Calculated properties

Cl$_{3}$HSi (Pnma, orthorhombic) by r2SCAN+D4 → computed band gap 6.76 eV
Cs2SiSe3 (C2/m) by GGA-PBE → density 3.71 g/cm^3, energy above the lowest-energy combination of other phases -29 meV/atom, cohesive energy per atom 3.33 eV/atom
Lu$_{7}$Ni$_{2}$Te$_{2}$ (Imm2, orthorhombic) by r²SCAN → density 9.90 g/cm^3, energy above the lowest-energy combination of other phases -16 meV/atom, cohesive energy per atom 4.72 eV/atom, DOS at the Fermi level 0.68 per eV per atom
MgNNa (P6$_{3}$/mmc, hexagonal) by r²SCAN → formation energy per atom -0.31 eV/atom